SrLu2F8 in C2/m / TASK / harmonic mean of the directional hole effective masses: 4.059 m_0
tetragonal YScGa (1 0 0) in P4/nmm, 12.7 Å thick / r²SCAN+D3(BJ)+SOC (remark: doubtful: it includes the strain energy of another functional's geometry) / specific surface energy: 1.45 J m-2
tetragonal Zr$_5$Ru$_4$Cu (1 0 1) in P4/mmm, 12.6 Å thick / DFT (r2SCAN) / ⟨d$_{NN}$⟩: 2.711 Å / slab thickness between the outermost nuclei: 11.53 Å / shortest interatomic distance d$_{min}$: 2.548 Å
MgTi$_2$Ir$_2$, (101) slab, ~11 Å thick, indexed on the ordered crystal's axes / HSE03 / D(E) averaged from about 0.2 eV below to about 0.2 eV above E$_F$: 0.561 states/eV per atom